First-principles data

[PET-OMAD-S (machine-learned potential)] K4CuAgSbBi (Cm), +0.5% uniaxial strain along [001]: average volume per atom = 33 Å³/atom